Calculated properties

Compound, Case, Functional, Remark, Result
unsupported (11-20) nanosheet of 5 cation layers taken from the wurtzite polymorph of ZnO (P6_3mc), bare surfaces, r2SCAN+rVV10, not checked against measurements, "mean cation Bader charge in cation layer 1 (counted from the surface, mean of both faces) 1.22 e; mean cation Bader charge in cation layer 2 (counted from the surface, mean of both faces) 1.26 e; mean cation Bader charge in cation layer 3 (counted from the surface, mean of both faces) 1.26 e"
unsupported (001) nanosheet comprising 6 cationic layers of t-Hf0.5Zr0.5O2 (P42/nmc), "indexing cell 3.6 × 3.6 × 5.2 Å, alternate-plane Hf/Zr order, substitution per face: 1 × (2 Cl for one O) per 26 Å²", r2SCAN+rVV10, "not checked against measurements; the film left that phase as it relaxed, and what it became depends on the search", "mean cation Bader charge in cation layer 1 (counted from the surface, mean of both faces) 2.57 e; mean cation Bader charge in cation layer 2 (counted from the surface, mean of both faces) 2.66 e; mean cation Bader charge in cation layer 3 (counted from the surface, mean of both faces) 2.66 e"
unsupported (100) nanosheet comprising 12 cationic layers of t-HfO2 (P42/nmc), "orientation given in the axes of a 3.6 × 3.6 × 5.2 Å cell, both faces clean", r2SCAN+rVV10, not checked against measurements; it may have no barrier to the lower form; only metastable, mean cation Bader charge in cation layer 1 (counted from the face with the higher vacuum level) 2.61 e; mean cation Bader charge in cation layer 2 (counted from the face with the higher vacuum level) 2.64 e; mean cation Bader charge in cation layer 3 (counted from the face with the higher vacuum level) 2.68 e; mean cation Bader charge in cation layer 4 (counted from the face with the higher vacuum level) 2.67 e; mean cation Bader charge in cation layer 5 (counted from the face with the higher vacuum level) 2.68 e; mean cation Bader charge in cation layer 6 (counted from the face with the higher vacuum level) 2.67 e
a free-standing (110) film of 6 cation layers cut from rock salt (Fm-3m) AlN, bare, r2SCAN+rVV10, not checked against measurements, "mean cation Bader charge in cation layer 1 (counted from the surface, mean of both faces) 2.30 e; mean cation Bader charge in cation layer 2 (counted from the surface, mean of both faces) 2.46 e; mean cation Bader charge in cation layer 3 (counted from the surface, mean of both faces) 2.47 e"
unsupported (110) nanosheet comprising 6 cationic layers of t-ZrO2 (P42/nmc), "indexed with a = 3.6 Å, b = 3.6 Å, c = 5.2 Å, 1 × (3 O → 2 N) per face per 26 Å² cell", r2SCAN+rVV10, not checked against measurements; it may have no barrier to the lower form; only metastable, mean cation Bader charge in cation layer 1 (counted from the face with the higher vacuum level) 2.47 e; mean cation Bader charge in cation layer 2 (counted from the face with the higher vacuum level) 2.59 e; mean cation Bader charge in cation layer 3 (counted from the face with the higher vacuum level) 2.68 e; mean cation Bader charge in cation layer 4 (counted from the face with the higher vacuum level) 2.68 e; mean cation Bader charge in cation layer 5 (counted from the face with the higher vacuum level) 2.58 e; mean cation Bader charge in cation layer 6 (counted from the face with the higher vacuum level) 2.41 e
a free-standing (001) film of 12 cation layers cut from rutile (P42/mnm) TiO2, bare, r2SCAN+rVV10, not checked against measurements, "mean cation Bader charge in cation layer 1 (counted from the surface, mean of both faces) 2.22 e; mean cation Bader charge in cation layer 2 (counted from the surface, mean of both faces) 2.32 e; mean cation Bader charge in cation layer 3 (counted from the surface, mean of both faces) 2.32 e; mean cation Bader charge in cation layer 4 (counted from the surface, mean of both faces) 2.35 e; mean cation Bader charge in cation layer 5 (counted from the surface, mean of both faces) 2.35 e; mean cation Bader charge in cation layer 6 (counted from the surface, mean of both faces) 2.35 e"
"isolated slab of 6 cation layers cleaved from bulk α-Al2O3 (corundum, R-3c) along the (11-20) plane", "orientation given for a 4.8 × 4.8 × 13.0 Å bulk cell, each surface carrying 2 adsorbed H2O per 36 Å²", r2SCAN+rVV10, not checked against measurements, "mean cation Bader charge in cation layer 1 (counted from the surface, mean of both faces) 2.51 e; mean cation Bader charge in cation layer 2 (counted from the surface, mean of both faces) 2.52 e; mean cation Bader charge in cation layer 3 (counted from the surface, mean of both faces) 2.52 e"
isolated MgO(100) slab of 6 cation planes built from the B1 (Fm-3m) phase, bare surfaces, r2SCAN+rVV10, not checked against measurements, "mean cation Bader charge in cation layer 1 (counted from the surface, mean of both faces) 1.68 e; mean cation Bader charge in cation layer 2 (counted from the surface, mean of both faces) 1.67 e; mean cation Bader charge in cation layer 3 (counted from the surface, mean of both faces) 1.67 e"
substrate-free film of 5 cation layers cut parallel to (100) from crystalline GeO2 of the α-PbO2 structure type (Pbcn), "orientation given in the axes of a 4.3 × 5.3 × 4.8 Å cell, both faces clean", r2SCAN+rVV10, not checked against measurements, "mean cation Bader charge in cation layer 1 (counted from the surface, mean of both faces) 2.46 e; mean cation Bader charge in cation layer 2 (counted from the surface, mean of both faces) 2.58 e; mean cation Bader charge in cation layer 3 (counted from the surface, mean of both faces) 2.58 e"
"a free-standing (01-12) film of 8 cation layers cut from α (corundum, R-3c) Ga2O3", "indexed on a 5.0 × 5.0 × 13.4 Å cell, bare", r2SCAN+rVV10, not checked against measurements, "mean cation Bader charge in cation layer 1 (counted from the surface, mean of both faces) 1.92 e; mean cation Bader charge in cation layer 2 (counted from the surface, mean of both faces) 1.96 e; mean cation Bader charge in cation layer 3 (counted from the surface, mean of both faces) 1.98 e; mean cation Bader charge in cation layer 4 (counted from the surface, mean of both faces) 1.98 e"